## BDMADMS precursor on a clean Pt(111) surface, coverage 0.94 per nm², intact
r2SCAN+rVV10 results
shortest bond length between an N atom of the adsorbate and an Pt atom of the surface: 2.24 Å
largest change in Si-N bond length on adsorption: 0.088 Å
largest change in C-N bond length on adsorption: 0.046 Å
largest change in Si-C bond length on adsorption: -0.021 Å